compound & symmetry & case & functional & remark & result \\
\hline
hydroxylated anatase TiO2(001) at a terminal OH coverage of 4.7 nm⁻² & - & N atom (bonded to 2 H and N, and to Ti of the surface; one of 2 alike) of intact adsorbed N2H4, adsorbate coverage of 0.78 per nm² & PBEsol ΔSCF on r2SCAN+rVV10 geometries & not checked against measurements; the real surface's full reconstruction is left out & core-level N 1s binding-energy shift (relative to N bonded to 2 H and N in gaseous N2H4) 0.57 eV \\
hexagonal TaB2 & P6/mmm, no. 191 & B-site Au (AuB) & r2SCAN & not checked against measurements; the ideal crystal is unstable in this method & solution energy (against bulk Au and bulk B) 4.21 eV \\